First-principles data

1. ScB₂/BAs(001) Schottky junction: DFT (r2SCAN) interface energy per unit area 2.20 J m-2
2. LaSe/3C-SiC(100) Schottky junction: DFT (r2SCAN) interface energy per unit area 1.67 J m-2
3. NiSb/GaN(0001) Schottky junction: DFT (r2SCAN) interface energy per unit area 1.52 J m-2
4. VZn₃/AlSb(001) Schottky junction: DFT (r2SCAN) interface energy per unit area 0.87 J m-2
5. CuAl/InGaP₂(110) Schottky junction: DFT (r2SCAN) interface energy per unit area 0.97 J m-2
6. Na/CdS(0001) Schottky junction: DFT (r2SCAN) interface energy per unit area -3.14 J m-2
7. YIn3 on Ge(111): DFT (r2SCAN) interface energy per unit area 0.32 J m-2
8. PdZn/3C-SiC(110) Schottky junction: DFT (r2SCAN) interface energy per unit area 1.96 J m-2